DFT results

formula	space group	method	result
Li2AlBS4	I-4, tetragonal	r²SCAN	self-trapping energy of the hole polaron 0.24 eV; hole polaron level above the VBM 1.15 eV
LiMgZnAlS4	I-4, tetragonal	r²SCAN	self-trapping energy of the hole polaron 0.22 eV; hole polaron level above the VBM 1.13 eV
tribarium diarsenate	R-3m, rhombohedral	r²SCAN	self-trapping energy of the hole polaron 0.98 eV; hole polaron level above the VBM 2.79 eV; O-centered hole polaron level depth 2.79 eV
YScO3	Pnma	r²SCAN	self-trapping energy of the hole polaron 0.47 eV; hole polaron level above the VBM 1.82 eV